Calculated properties

bare TiN(100) surface, reaction [C6H6N]* + CCTBA → [C6H6N]Co2(CO)5(C6H10)* + CO (CCTBA = dicobalt hexacarbonyl tert-butylacetylene) at a full inhibitor layer of aniline (bound by aniline → C6H6N* + ½ H2; 4.5 per nm²), 1.78 nm² supercell, gas pressure 10 Pa by transition-state theory on rev-vdW-DF2//r²SCAN+rVV10 (remark: not checked against measurements; from a constrained structure, not a true saddle; with estimated vibrations) -> log10 of the rate constant of the reaction from the adsorbed state in s⁻¹ (250 °C) -44.9
model of the native oxide film on cobalt, wurtzite CoO(0001) with bridging OH at a surface density of 5.7 nm⁻², reaction O-H* + HfCp(NMe2)3 → O-Hf(NMe2)3* + CpH (HfCp(NMe2)3 = (cyclopentadienyl)tris(dimethylamido)hafnium), 1.40 nm² supercell, gas pressure 10 Pa by transition-state theory on HSE06-D3(BJ)//r²SCAN+rVV10 (remark: r2SCAN+rVV10 missed its lab check on sticking probabilities; a higher saddle may lie on the way; a lower path may exist; includes a rearrangement of the surface; with estimated vibrations) -> log10 of the rate constant of the reaction from the adsorbed state in s⁻¹ (250 °C) 3.8
amorphous SiO2 with 4.1 OH/nm², reaction O-[C10H23Si]* + MoCl5 → O-MoCl4* + [C10H23Si]Cl at a full inhibitor layer of (dimethylamino)dimethyl(octyl)silane (bound by SiMe2(nOct)(NMe2) + H* → SiC10H23* + C2H7N; 2.8 per nm²), 1.45 nm² supercell, gas pressure 10 Pa by transition-state theory on rev-vdW-DF2//r²SCAN+rVV10 (remark: not checked against measurements; one patch of a glass that a learned potential made; the slab has a lower form; with estimated vibrations) -> log10 of the net rate per site in s⁻¹, ignoring competing reactions (250 °C) -18.3, log10 of the net rate per site in s⁻¹, ignoring competing reactions (400 °C) -14.4, log10 of the net rate per site in s⁻¹, ignoring competing reactions (550 °C) -11.8
amorphous HfO2 with 6.7 OH per nm², reaction [C8H17S]* + HfCp(NMe2)3 → NMe2* + [C8H17S]Hf(C5H5)(NMe2)2 (HfCp(NMe2)3 = (cyclopentadienyl)tris(dimethylamido)hafnium) at a full inhibitor layer of 1-octanethiol (bound by OctSH + OH* → C8H17S* + H2O; 4.2 per nm²), less one molecule per cell,, 1.19 nm² cell, gas at 10 Pa by transition-state theory on ωB97M-V//r²SCAN+rVV10 (remark: not checked against measurements; from a constrained structure, not a true saddle; one patch of a glass that a learned potential made; with estimated vibrations) -> Arrhenius activation energy of the reaction from the adsorbed state (250 °C) 1.07 eV, log10 of the rate constant of the reaction from the adsorbed state in s⁻¹ (250 °C) -2.2, log10 of the reverse rate constant in s⁻¹ (250 °C) 6.7, log10 of the reaction probability per collision (250 °C) -11.8
Cu2O(100) with 5.6 bridging OH per nm² (a model of copper's native oxide), carrying the product of O-H* + Mo(MeCp)(CO)2(NO) → O-Mo(CO)2(NO)* + MeCpH, reaction Mo(CO)2(NO)* + H2 → MoH(CO)2(NO)* + H* (with that H on an atom that held the fragment), 1.43 nm² supercell by rev-vdW-DF2//r²SCAN+rVV10 (remark: not checked against measurements) -> activation barrier (from the adsorbed state) 1.04 eV, transition-state energy (relative to the separated reactants) 0.96 eV, reaction energy (from the separated reactants to the adsorbed products) -0.20 eV
hexagonal-phase La2O3(0001) hydroxylated to 10.0 OH groups/nm², MoCl5 adsorbed on a full inhibitor layer of aniline (bound by aniline + OH* → C6H6N* + H2O; 3.3 per nm²), 1.20 nm² supercell, gas pressure 10 Pa by transition-state theory on r²SCAN+rVV10 (remark: not checked against measurements; the adsorbed precursor is ionized, so this holds only at about one per cell; the slab has a lower form; the surface has many forms, and lower ones may exist; with estimated vibrations) -> log10 of the equilibrium fractional coverage by the intact molecule, ignoring reactions (400 °C) -5.6
bare NiAl(110) surface, reaction Ru(tmm)(CO)3 → C7H5O3Ru* + H* (by C-H scission; Ru(tmm)(CO)3 = tricarbonyl(trimethylenemethane)ruthenium), 0.92 nm² supercell by optB88-vdW//r²SCAN+rVV10 (remark: r2SCAN+rVV10 missed its lab check on barriers; a higher saddle may lie on the way) -> transition-state energy (relative to the separated reactants) -0.20 eV
clean W(110), reaction [C4H7O]* + MoF6 → F* + [C4H7O]MoF5* at a full inhibitor layer of butanal (bound by butanal → C4H7O* + ½ H2; 4.0 per nm²), 1.48 nm² supercell, gas pressure 10 Pa by transition-state theory on optB88-vdW//r²SCAN+rVV10 (remark: not checked against measurements; from a constrained structure, not a true saddle; the adsorbed precursor is ionized, so this holds only at about one per cell; the top may be a constrained point on the way into the layer; with estimated vibrations) -> Arrhenius activation energy of the reaction from the adsorbed state (400 °C) 0.74 eV, log10 of the rate constant of the reaction from the adsorbed state in s⁻¹ (400 °C) 6.5, log10 of the forward rate per site in s⁻¹, ignoring the reverse reaction (400 °C) 2.8